Crystal & Symmetry & Case & Method & Remark & Result \\
\hline
m-hafnium oxide & - & Lu$_\text{Hf}$-C$_\text{O}$, charge 0, spin 1/2, on the O site with 3 Hf at a mean 2.08 Å, about C1 symmetry, nucleus: Lu with 6 O at 2.15 to 2.33 Å, part of the defect, 2.86 Å from the atom with the most spin & r2SCAN on HSE06 geometries & - & atomic spin population (Voronoi partitioning) 0.000 electrons \\
4H-silicon carbide & - & V$_\text{C}$-Sc$_\text{Si}$, 4H polytype, charge 0, spin 1/2, on the hexagonal site of C and the quasi-cubic site of Si, about Cs symmetry, nucleus: Si with 3 C at 1.85 to 1.90 Å, 3.23 Å from the atom with the most spin, mean of 2 alike & HSE06 & - & atomic spin population (Voronoi partitioning) 0.078 electrons; site-projected net spin of s character (PAW sphere) 0.004 electrons; site-projected net spin of p character (PAW sphere) 0.021 electrons; N$_{d}$↑ − N$_{d}$↓ in the atom's PAW sphere 0.005 electrons \\
HfZrO$_{4}$ (HZO) & Pc & Mg$_\text{Hf}$-F$_\text{O}$, polar orthorhombic phase, Hf and Zr in alternate (001) planes, charge 0, spin 1/2, on the O site with 1 Hf and 2 Zr at a mean 2.11 Å, about C1 symmetry, nucleus: Hf with 7 O at 2.02 to 2.26 Å, 2.26 Å from the atom with the most spin & PBEsol on HSE06 geometries & this charge is never the stable one & atomic spin population (Voronoi partitioning) -0.009 electrons \\
hexagonal lanthanum oxide & P-3m1 & O$_\text{i}$-Ge$_\text{La}$, charge +2, spin 1/2, about C1 symmetry, nucleus: La with 7 O at 2.34 to 2.81 Å, 4.78 Å from the atom with the most spin & HSE06 & - & atomic spin population (Voronoi partitioning) 0.001 electrons \\
diamond cubic Si & Fd-3m & Ag on Si's site next to interstitial H, charge 0, spin 1, about C3v symmetry, nucleus: Ag with 1 H at 1.96 Å and 3 Si at 2.43 to 2.44 Å, part of the defect, 2.43 Å from the atom with the most spin & HSE06 & not fully relaxed & atomic spin population (Voronoi partitioning) 0.260 electrons; site-projected net spin of s character (PAW sphere) -0.007 electrons; site-projected net spin of p character (PAW sphere) 0.058 electrons; N$_{d}$↑ − N$_{d}$↓ in the atom's PAW sphere 0.032 electrons; f component of the site's PAW-sphere spin magnetisation 0.001 electrons \\
monoclinic zirconia & P2$_{1}$/c & Pd$_\text{Zr}$, charge +1, spin 1/2, about C1 symmetry, nucleus: Zr with 7 O at 2.05 to 2.36 Å, 2.36 Å from the atom with the most spin & r2SCAN on HSE06 geometries & a lower, rearranged state exists & atomic spin population (Voronoi partitioning) -0.010 electrons \\